First-principles data

| compound | symmetry | method | crystal density [g/cm3] | mean nearest-neighbour distance [angstrom] | a-axis lattice constant [angstrom] | c-axis lattice parameter [angstrom] | ⟨dNN⟩ (Au site, 12-fold coordination) [angstrom] |
|---|---|---|---|---|---|---|---|
| WAu4 | R-3m | DFT-r2SCAN | 18.89 | 2.847 | 2.870 | 35.91 | 2.901 |